Simulation summary

r2SCAN+U run on orthorhombic V2O5 in P212121, orthorhombic finished: formation energy = -2.26 eV per atom; vs experimental value: V2O5 (Pmmn): formation enthalpy = -1552 kJ/mol (298 K)
PBEsol run on tetragonal Os2BeSi2 in I4/mmm, tetragonal finished: formation energy = -0.41 eV per atom